Q: What does PBEsol on HSE06 geometries give for Mg on B's site next to a vacancy of N in h-BN (P63/mmc) (at the measured lattice, charge +1, spin 1/2, about Cs symmetry, nucleus: Mg with 3 N at 1.98 to 2.19 Å, part of the defect, 1.98 Å from the atom with the most spin) (remark: the isotropic part lacks core polarization)?
A: The isotropic hyperfine constant a(²⁵Mg) is 6.64 MHz and the anisotropic ²⁵Mg hyperfine coupling constant b (A∥ = a + 2b) is -0.85 MHz.

Q: What does r2SCAN give for As_{O} in monoclinic hafnium(IV) oxide (As relaxed away from the three-coordinate oxygen site, resembling a vacancy–interstitial complex, +5 charge state)?
A: The As displacement from the ideal lattice site is 1.87 Å.

Task: estimate the r2SCAN-D4/SMD//B3LYP-D4 result for the aqueous cleavage of the Si-C bond of Si(OH)3-CF3 (a cluster model of a low-k film, as made or after a plasma) by F⁻ (3 further explicit waters, etchant at 1 mol/L, associative path) (remark: this method missed its lab check).
Answer: free energy of the pre-reaction complex with respect to the isolated reactants at 25 °C -6.1 kJ/mol, free energy of the Si–F bond-forming transition state TS1 relative to the isolated reactants at 25 °C 8.5 kJ/mol, ΔG of the adduct intermediate with respect to the separate reactants at 25 °C -22.4 kJ/mol, free energy of the second transition state (Si–C bond breaking and hydrogen transfer) relative to the isolated reactants at 25 °C 45.4 kJ/mol and ΔGPC relative to isolated reactants (T = 25 °C) -94.1 kJ/mol

Task: estimate the r2SCAN+rVV10 result for the band of the bend of CH bonded to two C and Ru (mixed with the C-C stretch of CH bonded to two C and Ru; the highest in wavenumber of 4 such; 2 modes per cell) at the reacting site before the step O-H* + O-Ru(C5H5)* → (O)2Ru* + CpH (earlier: RuCp2 binds at O-H and loses Cp as CpH) on amorphous SiO2 slab bearing 4.1 OH per square nanometer of surface (computational cell 1.5 nm² in area) (remark: such values missed their lab check in r2SCAN+rVV10; one small patch, and a learned potential made the glass).
Answer: harmonic wave number of the lowest-energy mode in the band 1414 1/cm and position of the band's highest-lying mode in the harmonic approximation 1429 1/cm

Q: What does LAK on r2SCAN geometries give for an O atom (bonded to 4 Zn; 2.77 Å from the defect) at interstitial H (charge -1; as H on metal; nearest metals Zn at 1.7 Å, In at 1.9 Å, In at 2.8 Å, Zn at 2.8 Å and Zn at 2.9 Å) in amorphous InZnO_x (In/Zn = 1/5) (remark: such values missed their lab check; a learned potential made the glass; usually not the lowest form at this charge)?
A: The nuclear quadrupole coupling constant C_Q of ¹⁷O is 1.88 MHz.

Task: estimate the HISS result for an As vacancy near the interface of pseudomorphic In0.5Al0.5As on In0.5Ga0.5As(001) (d_int = 5.1 Å in In0.5Al0.5As (interface #1), 1NN shell: 2 Al, 2 In) (remark: one site in one model; the defect moves or rebonds away from this site; includes a wider rearrangement of the stack; not converged with the cell's size; the same calculation in HSE06 missed its lab check).
Answer: effective correlation energy U_eff at charge state -2 -0.19 eV

Q: What does PBEsol on HSE06 geometries give for a V_{P}-Si_{In} pair in cubic indium monophosphide (F-43m, #216) (charge +1, spin 1/2, about Cs symmetry, nucleus: P with 4 In at 2.55 to 2.57 Å, 6.27 Å from the atom with the most spin)?
A: The integrated spin magnetization in the atom's Voronoi volume is 0.021 electrons.

Task: estimate the RPBE//rev-vdW-DF2 result for the reaction Ti(N(CH3)2)3(Cp)* + H* → Ti(N(CH3)2)3* + CpH* on N/Ti-terminated TiN(100) (remark: this method puts whole depositions too far uphill).
Answer: reaction energy for separately adsorbed reactants and products -1.26 eV